DFT results

KCaYBr6 (P-31c) by r2SCAN+rVV10 -> average Bader volume per K atom 22.2 Å3, average Bader volume per Ca atom 13.7 Å3, average Bader volume per Y atom 14.7 Å3, average Bader volume per Br atom 43.4 Å3
YNiO3 (Pnma) by r2SCAN+U -> average Bader volume per Y atom 11.8 Å3, average Bader volume per Ni atom 7.3 Å3, average Bader volume per O atom 11.3 Å3
Lu2CBr2 (R-3m) by r2SCAN+rVV10 -> average Bader volume per Lu atom 13.5 Å3, average Bader volume per C atom 19.1 Å3, average Bader volume per Br atom 31.8 Å3
Ag8Te (#139) by r2SCAN -> average Bader volume per Ag atom 17.8 Å3, average Bader volume per Te atom 24.8 Å3
Sc11Fe4Ga9 (#65) by r2SCAN -> average Bader volume per Sc atom 11.8 Å3, average Bader volume per Fe atom 18.8 Å3, average Bader volume per Ga atom 24.3 Å3
RbCuUS4 (#2) by r2SCAN -> average Bader volume per Rb atom 28.4 Å3, average Bader volume per Cu atom 12.8 Å3, average Bader volume per U atom 18.3 Å3, average Bader volume per S atom 27.4 Å3
Y2Au4Ga5 (Fmmm) by r2SCAN -> average Bader volume per Y atom 16.2 Å3, average Bader volume per Au atom 24.4 Å3, average Bader volume per Ga atom 17.2 Å3
Sr2Au7Ge (#115) by r2SCAN -> average Bader volume per Sr atom 18.7 Å3, average Bader volume per Au atom 24.0 Å3, average Bader volume per Ge atom 19.1 Å3
PtCu4Au2 (I4/mmm) by r2SCAN -> average Bader volume per Pt atom 17.6 Å3, average Bader volume per Cu atom 12.3 Å3, average Bader volume per Au atom 19.7 Å3
Zr6Rh5Ir (#71) by r2SCAN -> average Bader volume per Zr atom 13.4 Å3, average Bader volume per Rh atom 21.5 Å3, average Bader volume per Ir atom 24.7 Å3
Ca2NiPt4Si3 (#115) by r2SCAN -> average Bader volume per Ca atom 12.7 Å3, average Bader volume per Ni atom 12.8 Å3, average Bader volume per Pt atom 24.2 Å3, average Bader volume per Si atom 12.2 Å3
Sr3Th2ZrAs6 (#12) by r2SCAN+rVV10 -> average Bader volume per Sr atom 19.6 Å3, average Bader volume per Th atom 23.0 Å3, average Bader volume per Zr atom 15.4 Å3, average Bader volume per As atom 35.6 Å3
RhSeF (#12) by r2SCAN+rVV10 -> average Bader volume per Rh atom 15.3 Å3, average Bader volume per Se atom 22.2 Å3, average Bader volume per F atom 12.6 Å3
Mn2CrSe4 (#1) by r2SCAN -> average Bader volume per Cr atom 11.8 Å3, average Bader volume per Mn atom 11.8 Å3, average Bader volume per Se atom 31.6 Å3
Li2NbO2N (C2/c) by r2SCAN -> average Bader volume per Li atom 3.0 Å3, average Bader volume per Nb atom 9.3 Å3, average Bader volume per O atom 13.8 Å3, average Bader volume per N atom 15.0 Å3
SrPt2ZnSi2 (#164) by r2SCAN -> average Bader volume per Sr atom 18.9 Å3, average Bader volume per Pt atom 25.5 Å3, average Bader volume per Zn atom 11.1 Å3, average Bader volume per Si atom 15.4 Å3